Simulation summary

DFT-r2SCAN gives SnPo in No. 216 a density of 5.627 g/cc, an avg. NN distance rNN of 3.155 angstrom, a unit-cell parameter a of 7.286 angstrom and a Sn-site bond length averaged over the 4 nearest neighbours of 3.155 angstrom.
r2SCAN+D3(BJ) gives OF2 in No. 136 (remark: doubtful) a density of 2.307 g/cc and a unit-cell parameter a of 5.602 angstrom.
DFT-HSE06 gives CaTa2O6 in No. 123 a density of 6.866 g/cc, an avg. NN distance rNN of 2.032 angstrom, a unit-cell parameter a of 3.908 angstrom, a lattice parameter c of 7.885 angstrom and a Ca-site bond length averaged over the 12 nearest neighbours of 2.688 angstrom.
DFT-PBEsol predicts that CrWRh10 in No. 8 has a density of 12.99 g/cc, an avg. NN distance rNN of 2.631 angstrom, a unit-cell parameter a of 5.386 angstrom, a b lattice parameter of 8.597 angstrom, a lattice parameter c of 7.114 angstrom and a lattice parameter β (conventional cell) of 100.9 deg.
DFT-PBEsol gives Pt4Ni3Sn in I4/mmm (spins alternating (100) planes) a density of 16.12 g/cc and an avg. NN distance rNN of 2.629 angstrom.
As measured, unstrained PuRu (CsCl type, Pm-3m) has a density of 14.87 g/cm³ (from X-ray cell). DFT-PBEsol gives PuRu in Pm-3m (+0.8% uniaxial strain along [110]) (remark: doubtful) a density of 15.63 g/cc, an avg. NN distance rNN of 2.869 angstrom, a minimum first-shell distance around Pu of 2.869 angstrom, a distance from Pu to its farthest first-shell neighbor of 2.886 angstrom and a mean transverse strain ε_trans of -0.377 %.
DFT-r2SCAN gives CoNiAs in No. 216 a density of 8.268 g/cc, an avg. NN distance rNN of 2.324 angstrom, a unit-cell parameter a of 5.368 angstrom and a min. NN distance for Ni of 2.324 angstrom.
r2SCAN+D3(BJ) gives W2SSe3 in P3m1 a density of 8.875 g/cc and an avg. NN distance rNN of 2.490 angstrom.
DFT-r2SCAN gives InPtSi in No. 62 a density of 10.48 g/cc, an avg. NN distance rNN of 2.588 angstrom, a unit-cell parameter a of 7.215 angstrom, a b lattice parameter of 4.580 angstrom, a lattice parameter c of 6.480 angstrom and an In-site bond length averaged over the 16 nearest neighbours of 3.226 angstrom.
DFT-PBEsol predicts that Mn3Ga4 in No. 71 has a density of 7.740 g/cc, an avg. NN distance rNN of 2.482 angstrom, a unit-cell parameter a of 2.705 angstrom, a b lattice parameter of 4.040 angstrom, a lattice parameter c of 17.42 angstrom and an average distance from the Mn site to its first coordination shell of 2.687 angstrom.
In experiments on TaAl3 (I4/mmm), the density is 7.02 g/cm³ (given as specific gravity). DFT-r2SCAN gives TaAl3 in No. 225 a density of 6.756 g/cc, an avg. NN distance rNN of 2.755 angstrom, a unit-cell parameter a of 6.362 angstrom and an Al-site bond length averaged over the 8 nearest neighbours of 2.755 angstrom.
DFT-r2SCAN predicts that Ta4CdC2As in No. 187 has a density of 12.97 g/cc, an avg. NN distance rNN of 2.353 angstrom, a unit-cell parameter a of 3.251 angstrom, a lattice parameter c of 13.08 angstrom and a Ta-site bond length averaged over the 3 nearest neighbours of 2.199 angstrom.
DFT-HSE06 predicts that ordered Mg0.75Hg0.25Se0.5Te0.5 in No. 38 has a density of 4.687 g/cc, an avg. NN distance rNN of 2.657 angstrom, a unit-cell parameter a of 4.432 angstrom, a b lattice parameter of 8.830 angstrom, a lattice parameter c of 12.43 angstrom and a Mg-site bond length averaged over the 4 nearest neighbours of 2.689 angstrom.
DFT-PBEsol predicts that Mn2NbB4 in No. 71 has a density of 6.780 g/cc, an avg. NN distance rNN of 1.963 angstrom, a unit-cell parameter a of 3.017 angstrom, a b lattice parameter of 3.120 angstrom, a lattice parameter c of 12.80 angstrom and a Mn-site bond length averaged over the 6 nearest neighbours of 2.180 angstrom.
DFT-r2SCAN gives B2 CoGa in No. 221 (uniaxial [001] strain of +2.4%) a density of 9.247 g/cc, an avg. NN distance rNN of 2.467 angstrom, a minimum first-shell distance around Co of 2.467 angstrom, a distance from Co to its farthest first-shell neighbor of 2.467 angstrom and a mean transverse strain ε_trans of -0.969 %.
DFT-HSE06 predicts that RbMgP in No. 129 has a density of 2.907 g/cc, an avg. NN distance rNN of 2.921 angstrom, a unit-cell parameter a of 4.489 angstrom, a lattice parameter c of 7.980 angstrom and a P-site bond length averaged over the 4 nearest neighbours of 2.637 angstrom.
DFT-r2SCAN predicts that RbMgCrCl6 in No. 149 (AFM, alternating (10-10) planes) has a density of 2.454 g/cc and an avg. NN distance rNN of 2.476 angstrom.
As measured, CoGe (Ni3Sn4 type, C2/m) has a density of 8.24 g/cm³ (pycnometric). DFT-r2SCAN predicts that CoGe in No. 194 has a density of 8.192 g/cc, an avg. NN distance rNN of 2.378 angstrom, a unit-cell parameter a of 3.485 angstrom, a lattice parameter c of 5.070 angstrom and a Co-site bond length averaged over the 8 nearest neighbours of 2.417 angstrom.
DFT-HSE06 predicts that VGaF3 in Pm-3m (-1% biaxial strain in the (001) plane) has a density of 4.205 g/cc, an avg. NN distance rNN of 2.228 angstrom, a minimum first-shell distance around F of 2.052 angstrom, a distance from F to its farthest first-shell neighbor of 2.083 angstrom and a lattice strain Δd/d0 of the (001) planes of 0.470 %.
rVV10 predicts that C17H10N5O8Se4 in P-1 has a density of 2.283 g/cc, an avg. NN distance rNN of 1.253 angstrom, a unit-cell parameter a of 9.383 angstrom, a b lattice parameter of 11.13 angstrom, a lattice parameter c of 11.80 angstrom and a Se-site bond length averaged over the 2 nearest neighbours of 1.896 angstrom.
DFT-r2SCAN predicts that Co5PdAl6 in Cmmm has a density of 6.558 g/cc, an avg. NN distance rNN of 2.447 angstrom, a unit-cell parameter a of 4.057 angstrom, a b lattice parameter of 12.18 angstrom, a lattice parameter c of 5.771 angstrom and a Pd-site bond length averaged over the 14 nearest neighbours of 2.686 angstrom.
r2SCAN+D3(BJ) gives VTeS in P2/m (spins alternating (010) planes) a density of 5.439 g/cc and an avg. NN distance rNN of 2.471 angstrom.
DFT-r2SCAN gives Y3Te2Se2 in C2/m a density of 5.417 g/cc, an avg. NN distance rNN of 2.936 angstrom, a unit-cell parameter a of 13.73 angstrom, a b lattice parameter of 4.149 angstrom, a lattice parameter c of 7.401 angstrom and a lattice parameter β (conventional cell) of 98.70 deg.
DFT-r2SCAN gives ordered In0.6Al0.4Sb in No. 12 a density of 6.351 g/cc, an avg. NN distance rNN of 2.911 angstrom, a unit-cell parameter a of 13.92 angstrom, a b lattice parameter of 4.183 angstrom, a lattice parameter c of 10.45 angstrom and a lattice parameter β (conventional cell) of 120.0 deg.